DFT results

Compound, Space group, System, Theory, Remark, Substitution energy [eV]
Zn7S4Se2Te, R3m, "In substituting for Zn (site 5 of 7), 1 in 21", AM05, doubtful: it includes the strain energy of another functional's geometry, 1.43
In3Al3P2Sb4, P3m1, "nitrogen-on-phosphorus substitution (N_{P}) (next to 4 In), site fraction 1/6", DFT-PBE, -, 1.66
Ga4TeSe2S, P3m1, "Pb substituting for Ga (site 2 of 4), 1 in 16", PBE+D3(BJ), -, 1.47
BN, P-6m2, "carbon-on-nitrogen substitution (C_{N}) (site 1 of 2), site fraction 1/18", DFT (LDA), doubtful: it includes the strain energy of another functional's geometry, 5.53
HfSeS, P-3m1, "iodine-on-selenium substitution (I_{Se}) (site 1 of 2), site fraction 1/16", vdW-DF-cx, doubtful: it includes the strain energy of another functional's geometry, 0.27
WMoAl10, P312, "Si substituting for Al (site 4 of 5), 1 in 30", DFT-PBE, -, 0.52
TaW2Si6, C2/m, "manganese-on-tungsten substitution (Mn_{W}), site fraction 1/6", DFT-PBE, -, 0.41
InP, -, "arsenic-on-phosphorus substitution (As_{P}), site fraction 1/16", DFT-PBE, -, 0.02
Zr2Rh4AlPb, R-3m, "tantalum-on-zirconium substitution (Ta_{Zr}), site fraction 1/8", PET-OMat-S (machine-learned potential), -, 1.01
Ba2ZrRuO6, P4/mmm, "calcium-on-barium substitution (Ca_{Ba}), site fraction 1/8", DFT-PBEsol, doubtful, 0.69
MoSeTe, P-6m2, "chlorine-on-selenium substitution (Cl_{Se}), site fraction 1/8", DFT (LDA), doubtful: it includes the strain energy of another functional's geometry, 0.51
LiCrO2, C2/m, "nitrogen-on-oxygen substitution (N_{O}), site fraction 1/16", DFT-r2SCAN, doubtful: it includes the strain energy of another functional's geometry, 4.10